DFT results

Tl2PbCeSe4 (P2/m) by r2SCAN+rVV10 -> mean Bader charge (Tl) 0.56 e, mean Bader charge (Pb) 0.94 e, mean Bader charge (Ce) 1.82 e, mean Bader charge (Se) -0.97 e